Simulation summary

| Compound | Symmetry | Case | Functional | Remark | Result |
|---|---|---|---|---|---|
| monoclinic (P21/c) ZrO2 with Zn on 3.12% of the cation sites and compensating vacancies on 1.56% of the O sites | - | clamped to the polar phase's (001) plane at -2% biaxial strain, in its own lowest orientation, one quasi-random Zr31ZnO63 cell | r2SCAN+rVV10 | not checked against measurements | total energy relative to the ferroelectric orthorhombic (Pca2_1) film -24.7 meV per formula unit |
| Ti2CN | I41/amd | one F atom captured by the Ti monovacancy, F next to 5 Ti and 1 C, host C displaced off the lattice sites | r2SCAN | - | q_Bader(F) -0.85 e; fluorine atomic volume V from Bader partitioning 10.8 Å^3 |
| the gas-phase dissociation Pt(OH)(dmap)⁻ → Pt(dmap) + OH⁻ | - | dmap: 1-dimethylamino-2-propoxo | ωB97M-V//ωB97X-D3(BJ) | not checked against measurements | dissociation energy at 0 K 3.34 eV |
| β-Si3N4(0001) surface terminated with 6.0 F and 6.0 NH per nm² | - | reaction Si* + F* + Hacnac(g) → Si(acnac)* + HF(g) (acnac = 4-iminopent-2-en-2-olate) at a top Si atom (originally bonded to 3 N and 1 F), 1.50 nm² cell | HSE06-D3(BJ)//r2SCAN+rVV10 | not checked against measurements | energy of reaction for ligand uptake 0.56 eV |
| surface reaction cyclo[CH(SiI3)CHCHCHCH]* → (C5H5)* + SiI3* over the Co/Si-terminated (110) plane of CoSi2 | - | - | harmonic transition-state theory on rev-vdW-DF2 | this method missed its lab check on barriers | log10 k_f(200 °C) in s⁻¹ 5.7; log10 k_f(300 °C) in s⁻¹ 7.3; log10 k_f(400 °C) in s⁻¹ 8.4; base-10 logarithm of the per-site reverse rate constant in s⁻¹ at 300 °C and unit coverages -2.9; log₁₀ of the surface reaction probability per collision from the gas phase at 300 °C 0.0 |
| amorphous Al2O3 on β-Ga2O3(-201) | - | O atom (bonded to 3 Al at 1.78 to 1.84 Å; 4.6 Å from the defect's centre; 3.6 Å into the amorphous Al2O3 from the other interface) at an O vacancy (charge +2; 5.4 Å into the amorphous Al2O3 from the interface) in a stack | HSE06 ΔSCF | atoms' shifts narrowly missed their lab check; one small model of the interface; the glass has partly ordered; includes a wider rearrangement of the stack; atoms move off their sites | ΔBE (O 1s, same atom, with defect minus without) 1.40 eV |
| non-crystalline In-Ga oxide of metal composition In:Ga = 3:1 | - | O atom (neighbours Ga at 1.88 Å (which has 4 O), In at 2.09 Å (5 O), In at 2.15 Å (5 O); 2.45 Å from the defect) at an O vacancy holding one H (charge +1; as H on metal; the missing O was bonded to 3 In and 1 Ga; nearest metals Ga at 1.8 Å, In at 2.2 Å, In at 2.3 Å, In at 2.8 Å and Ga at 3.4 Å) | HSE06 on r2SCAN geometries | such values missed their lab check; a learned potential made the glass | C_Q(¹⁷O) 6.01 MHz; quadrupolar asymmetry 0.38 |
| near-interface V_O–H defect in the o-Hf0.5Zr0.5O2(100)/a-SiO2 stack | - | 1.8 Å into the orthorhombic Hf0.5Zr0.5O2 from interface 2 | HSE06 | one site in one model | integrated spin density in charge state +1 0.00 μ_B; shortest bond length of the H atom, to Hf, charge state +1 2.033 angstrom; IAO-based partial atomic charge on H at total charge +1 -0.34 e |
| the aqueous cleavage of the Si-N bond of Si(OH)3-NHSiH3 (a cluster model of silicon nitride) by H3PO4 | - | no further explicit waters, etchant at 1 mol/L, associative path | PBE0-D3(BJ)/SMD//B3LYP-D4 | this method missed its lab check; ωB97M-V's Si-N barriers are far below those from measured etch rates | free energy of activation ΔG_act (25 °C, max. rise from reactants or any prior minimum) 26.3 kJ mol⁻¹; log₁₀(k_TST/s⁻¹) per bond (25 °C, [etchant] = 1 M) 8.2 |
| unsaturated bond on a Ga atom bonded to three N atoms, close to the interface of SiO2 on the polar faces of Al0.25Ga0.75N | - | 0.6 Å into the Al0.25Ga0.75N from interface 1, the metal face, (0001), of Al0.25Ga0.75N against SiO2, total charge 0, reaction: among the atoms of Ga-H + H′2, a step that breaks Ga-H and H-H and forms Ga-O and H-H | r2SCAN | one path at one site in one model; the H2 is bound to the site; not checked against measurements | E_rel of the initial state (ref. charge-neutral passivated site alone and free H2) -0.30 eV |
| α-cristobalite SiO2(101) surface with 4.9 single silanol groups per nm² | - | band of the antisymmetric deformation of CH3 bonded to C (12 modes per cell) at the reacting site after the step O-H* + Hf(OiPr)4 → O-Hf(OiPr)3* + iPrOH, 1.6 nm² cell | rev-vdW-DF2 | not checked against measurements; the product may have lower forms | integrated IR absorption intensity per cell, polarised along the surface normal 16 km/mol |
| Ti2N | P42/mnm | Ga_i | r2SCAN | - | local magnetic moment on Ga 0 μ_B; relaxation volume ΔV_rel 13.3 Å^3; d_min(Ga-Ti) 2.30 angstrom; d_min(Ga-N) 2.68 angstrom |
| InP | - | As_In, charge +1, spin 1/2, about Td symmetry, nucleus: In with 4 P at 2.55 to 2.61 Å, 2.61 Å from the atom with the most spin, mean of 12 alike | PBEsol on HSE06 geometries | - | Voronoi spin population of the atom 0.007 electrons |
| amorphous In-Zn oxide (In:Zn = 1:2) | - | H atom (neighbours Zn at 1.64 Å (which has 3 O), Zn at 1.73 Å (3 O); nearest O at 2.58 and 2.68 Å) at an O vacancy with one H 3.9 Å away (charge 0; as H on metal; the missing O was bonded to 1 In and 3 Zn; the metals nearest to the vacant site are In at 1.9 Å, Zn at 1.9 Å, In at 2.4 Å, In at 2.6 Å and Zn at 3.2 Å) | LAK on r2SCAN geometries | not checked against measurements; a learned potential made the glass; it may ionize in a larger cell; this form is never the stable one in HSE06 | isotropic hyperfine constant A_iso of ¹H 9.0 MHz; principal value of A(¹H) with the smallest magnitude 8.0 MHz; principal hyperfine parameter A_ii of ¹H (second largest in magnitude) 8.2 MHz; A_max(¹H) (hyperfine principal value of largest magnitude) 10.7 MHz |
| MgAl2O4 | Fd-3m | spinel structure, in shear on (111) along [1-10], other stresses relaxed | r2SCAN | - | lowest Γ-point optical mode frequency at a shear strain of 24.5% (imaginary frequencies given as negative) 4.17 THz |
| (2×1)-reconstructed Si(100) surface with one NH2/H pair on every dimer and all NH2 on the same side of the row | - | etch step (*Si)2(*SiH)Si(NH2) + HF(g) + HF(g) → (*Si)2SiF(NH2) + *SiH2 + HF(g) (HF breaking the Si-Si dimer bond, with a second HF as the proton's relay), 1.18 nm² cell | r2SCAN+rVV10 | the relay never takes the proton | change in zero-point energy from the adsorbed reactant to the transition state -0.16 eV; ΔZPE (separated reactants → TS) 0.00 eV |